{"formula": "GaAl2As3(110) surface", "sg": "Cmc21", "case": "12.0 Å film", "xc": "r2SCAN", "surface formation energy [J/m^2]": 0.7}
{"formula": "ZrAsS(100) surface", "sg": "Immm", "case": "3.6 Å film", "xc": "LDA", "remark": "doubtful: it includes the strain energy of another functional's geometry", "surface formation energy [J/m^2]": 1.1}
{"formula": "Cd2SnSiP4(100) surface", "sg": "I-4", "case": "14.4 Å film", "xc": "r2SCAN+SOC", "remark": "doubtful: it includes the strain energy of another functional's geometry", "surface formation energy [J/m^2]": 0.9}
{"formula": "AuAg8(110) surface", "sg": "I4/mmm", "case": "18.2 Å film", "xc": "LDA", "remark": "doubtful: it includes the strain energy of another functional's geometry", "surface formation energy [J/m^2]": 1.3}
{"formula": "UCu2Ge2(100) surface", "sg": "I4/mmm", "case": "7.9 Å film", "xc": "PBEsol+SOC", "surface formation energy [J/m^2]": 1.8}
{"formula": "Mn2FeSn(110) surface", "sg": "F-43m", "case": "4.2 Å film", "xc": "HSE06", "remark": "doubtful: it includes the strain energy of another functional's geometry", "surface formation energy [J/m^2]": 0.6}
{"formula": "Ca2PtAu", "sg": "P4/mmm", "case": "(110) surface, 9.9 Å film", "xc": "optB88-vdW", "remark": "doubtful: it includes the strain energy of another functional's geometry", "surface formation energy [J/m^2]": 0.9}
{"formula": "V2Mo2C3(001) surface", "sg": "C2/m", "case": "5.1 Å film", "xc": "r2SCAN", "surface formation energy [J/m^2]": 2.4}
{"formula": "MgLaRhGe2(100) surface", "sg": "I-4m2", "case": "10.4 Å film", "xc": "HSEsol", "remark": "doubtful: it includes the strain energy of another functional's geometry", "surface formation energy [J/m^2]": 1.5}
{"formula": "LaCo4B4(001) surface", "sg": "P42/n", "case": "3.8 Å film", "xc": "r2SCAN", "surface formation energy [J/m^2]": 2.6}
{"formula": "MgNi2Sb", "sg": "Fm-3m", "case": "(110) surface, 10.8 Å film", "xc": "MACE-MPA-0 (machine-learned potential)", "surface formation energy [J/m^2]": 0.7}
{"formula": "InMnGaF6", "sg": "P312", "case": "(11-20) surface, 8.1 Å film", "xc": "r2SCAN", "surface formation energy [J/m^2]": 0.4}
{"formula": "K2Sn3Te5(100) surface", "sg": "C2/m", "case": "6.8 Å film", "xc": "HSE06", "surface formation energy [J/m^2]": 0.1}
{"formula": "Mg2Hf2Ti", "sg": "I4/mmm", "case": "(110) surface, 8.5 Å film", "xc": "PBEsol", "surface formation energy [J/m^2]": 1.5}
{"formula": "Mg5La2Sc(100) surface", "sg": "I4/mmm", "case": "10.0 Å film", "xc": "MACE-MPA-0 (machine-learned potential)", "surface formation energy [J/m^2]": 0.7}
{"formula": "K5AuCl4(010) surface", "sg": "C2/m", "case": "8.9 Å film", "xc": "r2SCAN+rVV10", "surface formation energy [J/m^2]": 0.3}